* Mg7CdZn16As16 (space group C2/m): B3LYP ΔHf -0.39 eV/atom
* Lu31BiO32(O2)16 (space group Cm): DFT-r2SCAN ΔHf -3.12 eV/atom
* Sc3SnTe2 (space group Immm): r2SCAN+rVV10 ΔHf -1.16 eV/atom
* ZrTiAs (space group I4/mmm): DFT-r2SCAN ΔHf -1.10 eV/atom
* Ag8Zn4MnSc3F28 (space group Pm): DFT-r2SCAN ΔHf -2.55 eV/atom
* In23Se28 (space group Cm): r2SCAN+rVV10 ΔHf -0.64 eV/atom
* CaSnGeO5 (space group P-1): DFT-HSE06 ΔHf -2.15 eV/atom
* HfTaN2 (space group Pbcm): DFT-PBEsol ΔHf -1.54 eV/atom
* PrNb2Ir2 (space group I4/mmm): DFT-r2SCAN ΔHf -0.63 eV/atom
* stannite Cu2HgSiTe4 (space group I-42m): DFT-r2SCAN ΔHf -0.15 eV/atom
* Ba2AgScO4 (space group P4/mmm): DFT-r2SCAN ΔHf -2.72 eV/atom
* RuB26N27 (space group Cm): r2SCAN+rVV10 ΔHf -1.28 eV/atom
* beta-ZrSi (space group Cmcm): DFT-r2SCAN ΔHf -0.98 eV/atom [experimental value: ZrSi (orthorhombic): formation enthalpy -35.4 kcal/mol, or -0.768 eV/atom]
* laurionite-type Sr(OH)I: DFT-r2SCAN ΔHf -2.04 eV/atom
* Zr5CuBi3 (space group P63/mcm): DFT-PBEsol ΔHf -0.49 eV/atom
* BaCaTe4 (space group I422): r2SCAN+rVV10 ΔHf -1.29 eV/atom
* Na15Sn4 (space group I-43d): DFT-r2SCAN ΔHf -0.21 eV/atom
* SrCa2P2 (space group Pnma): r2SCAN+rVV10 ΔHf -1.31 eV/atom
* Heusler ScCo2Ga: DFT-r2SCAN ΔHf -0.35 eV/atom
* double perovskite Sr2CrTaO6: DFT-HSE06 ΔHf -2.98 eV/atom
* In5As3Se3 (space group Cm): DFT-r2SCAN ΔHf -0.52 eV/atom
* CdGeO3 ilmenite (space group R-3): r2SCAN+rVV10 ΔHf -1.70 eV/atom
* PdSb2O6 (space group P-31m): DFT-r2SCAN ΔHf -1.22 eV/atom
* Hf12TiN7F (space group P1), no spin: DFT-r2SCAN ΔHf -1.40 eV/atom